Simulation summary

Q: What does GGA-PBE give for LuOs3B2 in P6/mmm?
A: The shear elastic modulus is 131 GPa and the E-modulus is 337 GPa.

Q: What does r²SCAN give for hexagonal lithium tantalum oxide (LiTaO2) in P63/mmc?
A: The shear elastic modulus is 119 GPa and the E-modulus is 290 GPa.